DFT results

Within ωB97M-V//ωB97X-D3(BJ), the product complex of the gas-phase ligand exchange WH2F4 + SiH4 → WH3F3 + SiH3F (singlet) (remark: not checked against measurements) is found to have a relative enthalpy at 298 K (vs. separated reactants) of -88.3 kJ/mol.
Within ωB97M-V//ωB97X-D3(BJ), an intermediate of the gas-phase protolysis Ti(CH3)2Cp2 + HI → Ti(CH3)2CpI + CpH (singlet, whose only reacting bonds are the old Ti-C and the new H-C) (remark: not checked against measurements) is found to have a relative enthalpy at 298 K (vs. separated reactants) of 105.8 kJ/mol.
the reactant complex of the gas-phase ligand exchange WH(O)Cl3 + BH3 → WH2(O)Cl2 + BH2Cl (singlet) was studied in PW6B95-D3(BJ)//ωB97X-D3(BJ) (remark: not checked against measurements), where its relative enthalpy at 298 K (vs. separated reactants) equals -89.9 kJ/mol.
the product complex of the gas-phase protolysis Ir(Me-amd)(CO)2 + CH3OH → Ir(CH3O)(CO)2 + HMe-amd (singlet; HMe-amd: N,N'-dimethylacetamidine, Me-amd: N,N'-dimethylacetamidinate) was studied in PW6B95-D3(BJ)//ωB97X-D3(BJ) (remark: not checked against measurements), where its relative enthalpy at 298 K (vs. separated reactants) equals -41.0 kJ/mol.
the reactant complex of the gas-phase protolysis MoH2(EtCp)2 + HCl → MoH2(EtCp)Cl + EtCpH (singlet; EtCpH: 1-ethylcyclopentadiene) was studied in ωB97M-V//ωB97X-D3(BJ) (remark: not checked against measurements), where its relative enthalpy at 298 K (vs. separated reactants) equals -35.1 kJ/mol.
Within PW6B95-D3(BJ)//ωB97X-D3(BJ), the reactant complex of the gas-phase abstraction Ru(MeCp)2 + H → Ru(cyclo[C(CH2)CHCHCHCH])(MeCp) + H2 (doublet) (remark: not checked against measurements) is found to have a relative enthalpy at 298 K (vs. separated reactants) of 0.7 kJ/mol.
the reactant complex of the gas-phase abstraction Ru(cod)(CO)3 + CH3 → Ru(cyclo[CH2CH2CHCHCH2CHCHCH])(CO)3 + CH4 (doublet; cod: 1,5-cyclooctadiene) was studied in PBE0-D3(BJ)//ωB97X-D3(BJ) (remark: not checked against measurements), where its relative enthalpy at 298 K (vs. separated reactants) equals -4.9 kJ/mol.
Within PBE0-D3(BJ)//ωB97X-D3(BJ), the reactant complex of the gas-phase protolysis Ti(CH3O)3I + CH3OH → Ti(CH3O)4 + HI (singlet) (remark: not checked against measurements) is found to have a relative enthalpy at 298 K (vs. separated reactants) of -41.3 kJ/mol.
the reactant complex of the gas-phase oxidative addition Rh(CH2CHCH2)(CO) + N2H4 → Rh(CH2CHCH2)(NH2)2(CO) (singlet) was studied in r2SCAN-D4//ωB97X-D3(BJ) (remark: not checked against measurements), where its relative enthalpy at 298 K (vs. separated reactants) equals -130.5 kJ/mol.
the reactant complex of the gas-phase protolysis GaClF2 + HCl → GaCl2F + HF (singlet) was studied in r2SCAN-D4//ωB97X-D3(BJ) (remark: not checked against measurements), where its relative enthalpy at 298 K (vs. separated reactants) equals -44.6 kJ/mol.
Within r2SCAN-D4//ωB97X-D3(BJ), an intermediate of the gas-phase protolysis Ru(CH2CHCH2)2(cod) + HCl → Ru(CH2CHCH2)(cod)Cl + CH3CHCH2 (singlet, whose only reacting bonds are the old Ru-C and the new H-C; cod: 1,5-cyclooctadiene) (remark: not checked against measurements) is found to have a relative enthalpy at 298 K (vs. separated reactants) of 60.8 kJ/mol.
Within ωB97M-V//ωB97X-D3(BJ), the reactant complex of the gas-phase silylation Ir(acac)(CO)2 + Si2Cl6 → Ir(SiCl3)(CO)2 + SiCl3OC(CH3)(CHC(CH3)(O)) (singlet; acac: acetylacetonate) (remark: not checked against measurements) is found to have a relative enthalpy at 298 K (vs. separated reactants) of -26.6 kJ/mol.
the product complex of the gas-phase ligand exchange RuF5 + GeH4 → RuHF4 + GeH3F (quartet) was studied in PBE0-D3(BJ)//ωB97X-D3(BJ) (remark: not checked against measurements), where its relative enthalpy at 298 K (vs. separated reactants) equals -191.7 kJ/mol.
the product complex (PC) for the silylation RhCl₃(g) + Si₂Cl₆(g) → Rh(SiCl₃)Cl₂(g) + SiCl₄(g) (singlet) was studied in r2SCAN-D4//ωB97X-D3(BJ) (remark: not checked against measurements; a ground state's spin is unsure), where its relative enthalpy at 298 K (vs. separated reactants) equals -239.7 kJ/mol.
the reactant-side complex in the gas-phase protolytic ligand exchange NbI₅ + CH₃CH(CH₃)OH → Nb(CH₃CH(CH₃)O)I4 + HI (singlet) was studied in PW6B95-D3(BJ)//ωB97X-D3(BJ) (remark: not checked against measurements), where its relative enthalpy at 298 K (vs. separated reactants) equals -77.0 kJ/mol.
the product complex of the gas-phase protolysis NiCp2 + PH3 → Ni(PH2)Cp + CpH (triplet) was studied in r2SCAN-D4//ωB97X-D3(BJ) (remark: not checked against measurements), where its relative enthalpy at 298 K (vs. separated reactants) equals 73.3 kJ/mol.
Within PW6B95-D3(BJ)//ωB97X-D3(BJ), the reactant complex of the gas-phase protolysis Ir(EtCp)(CO)2 + HCl → IrCl(CO)2 + EtCpH (singlet; EtCpH: 1-ethylcyclopentadiene) (remark: not checked against measurements) is found to have a relative enthalpy at 298 K (vs. separated reactants) of -27.6 kJ/mol.
Within r2SCAN-D4//ωB97X-D3(BJ), the reactant complex of the gas-phase ligand exchange Ni(CH2CHCH2)Cp + Al(C2H5)3 → Ni(C2H5)Cp + Al(CH2CHCH2)(C2H5)2 (singlet) (remark: not checked against measurements) is found to have a relative enthalpy at 298 K (vs. separated reactants) of -33.4 kJ/mol.
the reactant complex of the gas-phase silylation Ti(N(CH3)2)4 + SiH2Cl2 → Ti(N(CH3)2)3(SiHCl2) + HN(CH3)2 (singlet) was studied in ωB97M-V//ωB97X-D3(BJ) (remark: not checked against measurements), where its relative enthalpy at 298 K (vs. separated reactants) equals -26.7 kJ/mol.
the reactant complex of the gas-phase insertion MoH2(EtCp)2 + SiH2 → MoH(EtCp)2(SiH3) (singlet) was studied in ωB97M-V//ωB97X-D3(BJ) (remark: not checked against measurements), where its relative enthalpy at 298 K (vs. separated reactants) equals -105.6 kJ/mol.
Within ωB97M-V//ωB97X-D3(BJ), the product complex of the gas-phase protolysis Ta(CH3O)5 + HCl → Ta(CH3O)4Cl + CH3OH (singlet) (remark: not checked against measurements) is found to have a relative enthalpy at 298 K (vs. separated reactants) of -100.1 kJ/mol.
Within r2SCAN-D4//ωB97X-D3(BJ), the reactant-side complex in the gas-phase protolytic ligand exchange TaI₅ + (CH₃)₂NNH₂ → Ta(CH₃N(CH₃)NH)I4 + HI (singlet) (remark: not checked against measurements) is found to have a relative enthalpy at 298 K (vs. separated reactants) of -93.6 kJ/mol.
the reactant complex of the gas-phase reaction MoH2Cp2 + Si(NH2)(OSiH3)3 → MoH(NH2)Cp2 + SiH(OSiH3)3 (singlet; second reactant: a molecular model of an amino group on oxide; surface modeled: silicon oxynitride) was studied in PBE0-D3(BJ)//ωB97X-D3(BJ) (remark: not checked against measurements), where its relative enthalpy at 298 K (vs. separated reactants) equals -40.0 kJ/mol.
Within PBE0-D3(BJ)//ωB97X-D3(BJ), an intermediate (IM) formed from HfF₄ and SiF₂ en route to the insertion product Hf(SiF₃)F₃ in the gas phase (singlet, with both the old and the new bonds) (remark: not checked against measurements) is found to have a relative enthalpy at 298 K (vs. separated reactants) of -75.5 kJ/mol.
the product complex of the gas-phase protolysis Rh(MeCp)(chd) + CH3OH → Rh(CH3O)(chd) + MeCpH (singlet; MeCpH: 1-methylcyclopentadiene, chd: 1,3-cyclohexadiene) was studied in ωB97M-V//ωB97X-D3(BJ) (remark: not checked against measurements), where its relative enthalpy at 298 K (vs. separated reactants) equals 93.9 kJ/mol.
Within PW6B95-D3(BJ)//ωB97X-D3(BJ), the pre-reaction complex of the gas-phase ligand exchange Ni(CH₃)Cl + Al(CH₃)₃ → Ni(CH₃)₂ + Al(CH₃)₂Cl (triplet) (remark: not checked against measurements) is found to have a relative enthalpy at 298 K (vs. separated reactants) of -124.3 kJ/mol.
the reactant complex of the gas-phase protolysis Zr(N(CH₃)₂)4 + CH₃OH → Zr(N(CH₃)₂)3(CH₃O) + HN(CH₃)₂ (singlet) was studied in ωB97M-V//ωB97X-D3(BJ) (remark: not checked against measurements), where its relative enthalpy at 298 K (vs. separated reactants) equals -46.0 kJ/mol.
Within PW6B95-D3(BJ)//ωB97X-D3(BJ), the reactant complex of the gas-phase abstraction Al(CH3CH(CH3)O)(CH3)2 + H → Al(CH3C(CH3)O)(CH3)2 + H2 (doublet) (remark: not checked against measurements) is found to have a relative enthalpy at 298 K (vs. separated reactants) of -36.2 kJ/mol.
the pre-reactive complex for the protonolysis reaction Al(NH₂)₂Cl + NH₃ → Al(NH₂)₃ + HCl in the gas phase (singlet) was studied in ωB97M-V//ωB97X-D3(BJ) (remark: not checked against measurements), where its relative enthalpy at 298 K (vs. separated reactants) equals -100.8 kJ/mol.
the product complex (PC) for InF₃ + PH₃ → In(PH₂)F₂ + HF (protolysis, gas phase) (singlet) was studied in ωB97M-V//ωB97X-D3(BJ) (remark: not checked against measurements), where its relative enthalpy at 298 K (vs. separated reactants) equals -91.1 kJ/mol.
Within PW6B95-D3(BJ)//ωB97X-D3(BJ), the product complex of the gas-phase ligand exchange RhCl(CO)2 + In(CH3)3 → Rh(CH3)(CO)2 + In(CH3)2Cl (singlet) (remark: not checked against measurements) is found to have a relative enthalpy at 298 K (vs. separated reactants) of -170.2 kJ/mol.
the reactant adduct of the vapor-phase abstraction step Nb(CH₃)₃Cl₂ + NH₂ → Nb(CH₂)(CH₃)₂Cl₂ + NH₃ (doublet) was studied in ωB97M-V//ωB97X-D3(BJ) (remark: not checked against measurements), where its relative enthalpy at 298 K (vs. separated reactants) equals -48.9 kJ/mol.